Simulation summary

Task: estimate the rev-vdW-DF2//r²SCAN+rVV10 result for S-covered Mo(100) at a coverage of 1.3 S atoms/nm², starting from the clean surface (0.79 nm² cell) (remark: a rebuilt layer, which a real surface needn't reach; r2SCAN+rVV10 missed its lab check on level shifts; r2SCAN+rVV10's magnetism here may be an artefact).
Answer: work function 4.28 eV and change in surface work function compared with the surface before modification -0.08 eV